Calculations on trigonal Bi18In5Zr30O in P-31m, #162 with r2SCAN meta-GGA yield a computed energy gap of 0.00 eV.
With HSE06 hybrid DFT, we obtain for monoclinic Zr6Bi2O15 in Pc, #7 a computed energy gap of 3.26 eV.